Compound & Symmetry & System & Theory & Result \\
\hline
Si7C3Ge4 & R3m & -1% biaxial strain in the (0001) plane & PET-OMat-S (machine-learned potential) & strain energy E$_{s}$ 1.387 meV per atom; mean in-plane normal stress in the tension-positive convention -1.399 GPa \\
trigonal ZrSnS$_{2}$Se$_{2}$ & P3m1, #156 & [1-100] axis strained uniaxially by -2% & PBE+D3(BJ) & strain energy E$_{s}$ 3.397 meV per atom; tension-positive uniaxial stress -2.281 GPa \\
Cu2GaAlTe4 & I-4 & +2.4% uniaxial strain along [100] & MACE-MPA-0+D3(BJ) (machine-learned potential) & strain energy E$_{s}$ 1.901 meV per atom; tension-positive uniaxial stress 0.960 GPa \\
Ge3Si3N8 & P-6 & +2% biaxial strain in the (0001) plane, other dimensions held & PET-OMAD-S (machine-learned potential) & strain energy E$_{s}$ 13.66 meV per atom; mean in-plane normal stress in the tension-positive convention 9.281 GPa \\
hexagonal Sc$_{2}$H$_{3}$P$_{3}$O$_{9}$ & P6$_{3}$/m, #176 & biaxial ε$_{∥}$ = +2.4%, (0001) plane & SevenNet-0 (machine-learned potential) & strain energy E$_{s}$ 2.243 meV per atom; mean in-plane normal stress in the tension-positive convention 0.874 GPa \\
ZnS & P63mc & +1.6% biaxial strain in the (11-20) plane & PET-OMAD-S (machine-learned potential) & strain energy E$_{s}$ 4.121 meV per atom; mean in-plane normal stress in the tension-positive convention 2.158 GPa \\
SiO2 & P6322 & +1.2% biaxial strain in the (0001) plane & Tersoff (force field) & strain energy E$_{s}$ 1.765 meV per atom; mean in-plane normal stress in the tension-positive convention 1.452 GPa \\
goethite (HFeO$_{2}$) & - & [100] axis strained uniaxially by +0.5% & MACE-MPA-0 (machine-learned potential) & strain energy E$_{s}$ 0.126 meV per atom; tension-positive uniaxial stress 0.883 GPa \\
Li2ZnOSe & P4/mmm & -1.2% uniaxial strain along [100] & MACE-MPA-0 (machine-learned potential) & strain energy E$_{s}$ 0.545 meV per atom; tension-positive uniaxial stress -1.119 GPa \\
CeYCo4Si4 & C2/m & -2% biaxial strain in the (001) plane & DFT (LDA) & strain energy E$_{s}$ 11.45 meV per atom; mean in-plane normal stress in the tension-positive convention -6.562 GPa \\
rhombohedral Rb$_{2}$SBr$_{3}$I$_{3}$ & R3m, #160 & strained +3% in shear between [0001] and [1-100] & DFT (LDA) & strain energy E$_{s}$ 0.177 meV per atom; shear stress 0.269 GPa \\
δ-AuSn & P6$_{3}$/mmc, #194 & biaxial ε$_{∥}$ = -1.5%, (11-20) plane & PET-MAD-S 1.6 (machine-learned potential) & strain energy E$_{s}$ 3.112 meV per atom; mean in-plane normal stress in the tension-positive convention -1.478 GPa \\